Simulation summary

At the a collision-limit estimate on r²SCAN-D4//PBE0-D3(BJ) level, the gas-phase reaction Ru(C2Me2)(CO)4 → Ru(CO)4 + butyne (C2Me2: 2-butyne, butyne: 2-butyne) (remark: not checked against measurements) shows a log10 of an upper bound on the high-pressure rate constant in s⁻¹ (200 °C) of 6.5, a log10 of an upper bound on the high-pressure rate constant in s⁻¹ (300 °C) of 8.6 and a log10 of an upper bound on the high-pressure rate constant in s⁻¹ (400 °C) of 10.1.
At the DD-r²SCAN level, Ge on N's site in wurtzite AlN (P63mc) (net spin 2 μB at charge +3 and 3 μB at charge +2) (remark: one charge is never the lowest (negative U)) shows a transition level above valence band (+3/+2) of 1.35 eV and a transition level below conduction band (+3/+2) of 5.30 eV.
At the HSE06 level, Si-site Mn in β-trisilicon tetranitride (μ_tot(q = +1) = 2 μB, μ_tot(q = 0) = 3 μB) (remark: such values missed their lab check) shows an emission width at 0 K (electron capture at charge +1) of 0.63 eV.
At the transition-state theory on rev-vdW-DF2//r²SCAN+rVV10 level, the reaction C4H7O2* → C4H7O* + O* at a full inhibitor layer of butanoic acid (bound by nPrCOOH → C4H7O2* + ½ H2; 6.3 per nm²) on bare Ru(0001) (1.57 nm² cell) (remark: r2SCAN+rVV10 missed its lab check on layers' densities and losses) shows a Arrhenius activation energy of the forward reaction (250 °C) of 1.29 eV, a log10 of the rate constant of the forward reaction in s⁻¹ (250 °C) of 0.9 and a log10 of the forward rate per site in s⁻¹, ignoring the reverse reaction (250 °C) of 0.9.
According to rev-vdW-DF2, TiNBr3* dissociation to TiNBr2* + Br* on the TiN(100) surface exposing both N and Ti (remark: this method missed its lab check) has an activation barrier from the adsorbed reactant of 0.47 eV.
According to HSE06, a vacant Si site paired with a vacant C site in 3C-carborundum (ground-state structure at each charge state q) (remark: not checked against measurements) has a relaxation volume (charge 0) of -1.5 Å³, a slope of the formation energy with tensile biaxial strain in the (001) plane (charge 0) of 29 meV/%, a slope of the formation energy with tensile strain under uniaxial stress along [110] (charge 0, minimum over orientations) of -20 meV/% and a slope of the formation energy with tensile strain under uniaxial stress along [110] (charge 0, maximum over orientations) of 50 meV/%.
According to LAK on r²SCAN geometries, an In atom (bonded to 5 O; 3.90 Å from the defect) at interstitial H (charge -1; as H on metal; nearest metals In at 1.9 Å, In at 2.0 Å, In at 2.9 Å, In at 3.1 Å and In at 3.1 Å) in amorphous In2O3 (remark: such values missed their lab check, which had only other elements; a learned potential made the glass; usually not the lowest form at this charge; the sign means little, as η is near 1) has a quadrupole coupling C_Q of ¹¹⁵In of -120 MHz.
At the r²SCAN+rVV10 level, an anatase cell of 8 TiO2 units with 2 of its titanium atoms replaced by tin (space group C2/m, single quasi-random configuration, relaxed stress-free cell, referred to ideal anatase axes with a ≤ b) (remark: this method missed its lab check) shows a soft-mode frequency along a of 135 cm-1, a soft-mode frequency along b of 57 cm-1, a soft-mode frequency along c of 318 cm-1, a soft-mode share of the ionic permittivity along a of 0.53, a soft-mode share of the ionic permittivity along b of 0.13 and a soft-mode share of the ionic permittivity along c of 0.41.
At the PBEsol on rescaled r²SCAN geometries level, interstitial S in Pd (Fm-3m) (under 1 bar of S2, if no compound forms) (remark: not checked against measurements; run without spin, though r2SCAN would give the crystal moments; beyond the dilute limit, so only a formal value) shows a log10 of the solubility in S atoms per host atom (100 °C) of 1.8 and a log10 of the solubility in S atoms per host atom (400 °C) of -1.3.
According to rev-vdW-DF2, the H penetration TS at CoSi(100) (Co/Si-terminated) (H at 1.3 at./nm², between its strongest binding sites on the surface and within 2.15 Å below it) has a largest displacement of a host atom of 0.20 Å and a strain energy of the host lattice of 0.30 eV.
According to ωB97M-V//ωB97X-D3(BJ), gaseous B(OiPr) (name: isopropoxoboron) has a ground-state spin multiplicity of 1.
According to PBE0-D3(BJ)//ωB97X-D3(BJ), the gas-phase dissociation Ta(NEt)F3 → TaF3 + NEt (remark: not checked against measurements) has a bond dissociation energy at 0 K of 5.79 eV.
According to PBEsol, O migration along the Σ5 (310)[001] symmetric tilt grain boundary in fcc Rh (remark: the same calculation in r2SCAN missed its lab check) has a migration barrier of the interstitial O (along [001]) of 0.72 eV and a migration barrier of the interstitial O (along [1-30]) of 0.71 eV.
At the scalar-relativistic MP2 level, an isolated pair of neutral Si and V atoms (lowest electronic state found, spin-unrestricted) (remark: unlike r2SCAN's) shows a net number of unpaired spins (1.3 Å apart) of 1 and a net number of unpaired spins (1.5 Å apart) of 1.
According to r²SCAN with semicore states, an O atom (bonded to 2 In and 1 Ga at 1.81 to 2.14 Å) in amorphous In-Ga-O with In:Ga = 1:1 (melt-quench model no. 2, without defects) (remark: such values missed their lab check; a learned potential made the glass) has a quadrupole coupling C_Q of ¹⁷O of 5.22 MHz.
According to ωB97M-V/SMD//B3LYP-D4, the third transition state in the aqueous cleavage of the Si-O bond of Si(OSiH3)F2-OSiH3 (a cluster model of SiO2) by water (helped by H2SO4) (3 further explicit waters, etchant at 1 mol/L, its parts already together, associative path; at this point: Si-O breaks) has a Si-O Wiberg bond order (bond to the leaving group) of 0.20, an intrinsic atomic orbital charge on the central Si of 2.01 e and an intrinsic atomic orbital charge on the leaving O of -0.86 e.
At the LDA level, w-AlN:Y with Y at 16.7% of cation sites ((0001) film, equibiaxial strain -2%, one SQS realization, cell contents Al40Y8N48) (remark: the same calculation in r2SCAN+rVV10 missed its lab check) shows an electromechanical coupling kt² of 6.7 %.
At the harmonic transition-state theory on rev-vdW-DF2 level, the SiH3CH3* → CH3* + SiH3* step on the Si-terminated IrSi(011) surface, indexed with b < a < c (remark: this method missed its lab check on barriers; it probably has a faster way to split; further bonds break past the saddle) shows a log10 of the forward rate constant in s⁻¹ (200 °C) of -3.5, a log10 of the forward rate constant in s⁻¹ (300 °C) of -0.8, a log10 of the forward rate constant in s⁻¹ (400 °C) of 1.1, a log10 of the backward rate constant in s⁻¹ (300 °C, per site at unit coverages) of -13.0 and a log10 of the reaction probability per collision from the gas (300 °C) of -12.9.
According to LDA, Si-doped antipolar orthorhombic Pbca HfO2 with 6.25% of the cation sites occupied by Si (epitaxially strained to the (001) plane of the polar phase at +2% biaxial strain, in its own lowest-energy orientation, single Hf30Si2O64 SQS) (remark: not checked against measurements) has an energy relative to the monoclinic film of 97.2 meV per formula unit.
At the RPBE level, a 6-atom Al cluster on Ag(111) (unreacted with the surface) (remark: the same calculation in r2SCAN+rVV10 missed its lab check) shows an energy of the heaped or upright form less the flat-lying form of 0.48 eV.
At the r2SCAN level, the 12 O atoms (those within 4 Å of the defect) at an O vacancy holding one H (charge +1; as H on metal; the missing O was bonded to 3 In and 1 Ga; nearest metals Ga at 1.9 Å, In at 2.3 Å, In at 2.4 Å, In at 2.5 Å and In at 3.0 Å) in a-InGaZnO4 at a low density of 5.53 g/cm³ (remark: not checked against measurements; a learned potential made the glass; without the cell's charged background, about 0.2 eV higher per unit of positive charge) shows a mean initial-state O 1s binding-energy shift (relative to the same atoms without the defect) of 0.21 eV.
At the HSE06-D3(BJ)//r²SCAN+rVV10 level, MoO2Br2 adsorbed on a full inhibitor layer of bis(dimethylamino)dimethylsilane (bound by SiMe2(NMe2)2 + H* → SiC4H12N* + C2H7N; 2.1 per nm²), less one molecule per cell, on OH-terminated amorphous SiO2 (4.1 OH nm⁻²) (1.45 nm² periodic slab model) (remark: not checked against measurements; one patch of a glass that a learned potential made; the reference layer relaxed to a lower form; the slab has a lower form) shows a molecular adsorption energy (negative if bound) of -0.79 eV.
At the transition-state theory on optB88-vdW//r²SCAN+rVV10 level, the reaction GaCl3 → GaCl2* + Cl* at a full inhibitor layer of butanethiol (bound by BuSH → C4H9S* + ½ H2; 5.9 per nm²) on Mo (110), bare (in-plane cell area 1.54 nm², pressure of the gas 10 Pa) (remark: not checked against measurements; from a constrained structure, not a true saddle; other bonds change too; the inhibitors move aside, over an unknown barrier; the top may be a constrained point on the way into the layer; with estimated vibrations) shows a log10 of the rate constant of the reaction from the adsorbed state in s⁻¹ (250 °C) of -4.3.
At the r2SCAN level, interstitial N paired with Ag substituting for Cu in copper (Fm-3m) (periodic simulation cell of 108 sites) shows a Ag-N distance (in the most stable configuration found) of 3.06 Å.
At the ωB97M-V//ωB97X-D3(BJ) level, the removal of one hydrogen atom from an isolated GaH2(PH3) molecule to leave GaH(PH3) (remark: not checked against measurements) shows a bond dissociation energy at 0 K of 1.83 eV.
At the r²SCAN+rVV10 level, a single Br atom on freestanding 1L h-BN with one V_B defect (saddle-point configuration for penetration) shows a distance from the sheet's mid-plane of 0.70 Å, a Bader charge of Br of 0.78 e, a magnetic moment in the PAW sphere of Br of 0.00 μB, a shortest distance from the guest Br to the sheet's N of 1.82 Å, a largest displacement of an atom of the sheet of 1.13 Å and a deformation energy of the sheet of 1.43 eV.
According to scalar-relativistic LDA, the isolated neutral Te–Te diatomic system (lowest-energy state found, with respect to the isolated atoms) (remark: not checked against measurements) has an interaction energy (2.4 Å apart) of -3.940 eV.
At the HSE06 level, Cu in an interstitial position in α-aluminum(III) oxide (charge 0, spin 1/2, about C1 symmetry, nucleus: O with 4 Al at 1.80 to 2.21 Å and 1 Cu at 2.22 Å, 2.21 Å from the atom with the most spin) (remark: this charge is never the stable one) shows a net p spin on the atom (in its PAW sphere) of 0.070 electrons.
At the LC-ωPBE-D3(BJ)/SMD//B3LYP-D4 level, acid hydrolysis of the Sn–N bond by aqueous H3O⁺ in the Sn(OH)3-NHSn(OH)3 cluster model of an oxidized tin nitride surface (hydrolysis in 1 M etchant with 3 extra explicit solvent waters) (remark: this method missed its lab check; the change with temperature is unreliable; rough, as its top isn't a saddle; the metal has fewer neighbors than in many solids, so may react far more easily than its film; the metal may hold too few waters; ωB97M-V's barriers on metals are below measured ones; forms with a further bridge, which can be much lower, were left out) shows a log10 of the Eyring rate per bond in s⁻¹ (80 °C, 1 mol/L of etchant) of 4.8 and a log10 of the Eyring rate per bond in s⁻¹ (160 °C, 1 mol/L of etchant) of 6.4.
At the r2SCAN level, Cl in an interstitial position in trinickel aluminide (Pm-3m) (most stable position, Cl coordination: 6 Ni) (remark: run without spin, though r2SCAN would give the crystal moments) shows a shortest Cl-Ni distance of 1.99 Å and a distance of Cl from the nearest ideal Ni site of 1.58 Å.
At the scalar-relativistic r²SCAN level, an isolated neutral Cl–Ge atom pair (lowest electronic state found, unrestricted calculation) shows an expectation value of S² (0.5 Å apart) of 3.76, an expectation value of S² (0.6 Å apart) of 0.78, an expectation value of S² (0.7 Å apart) of 0.76, an expectation value of S² (0.8 Å apart) of 0.76, an expectation value of S² (0.9 Å apart) of 0.76 and an expectation value of S² (1 Å apart) of 0.76.
At the PBE0-D3(BJ)/SMD//B3LYP-D4 level, neutral hydrolysis of the B-F bond of [BF3-F]⁻ in water (3 additional explicit water molecules, pure water, direct pathway without an adduct) (remark: this method missed its lab check) shows a Gibbs energy barrier at 25 °C (largest rise from the reactants or any minimum reached first) of 141.5 kJ/mol and a log10 of the Eyring rate per bond in s⁻¹ (25 °C, in pure water) of -12.0.